First-principles data

We ran LAK on r2SCAN geometries on the 24 Ga atoms in low-density a-InGaZnO₄ model with ρ = 4.75 g·cm⁻³ (defect-free, quenched sample 2) (remark: such values missed their lab check; a learned potential made the glass) and found that its mean absolute ⁷¹Ga quadrupolar coupling constant C_Q over all sites is 18.7 MHz.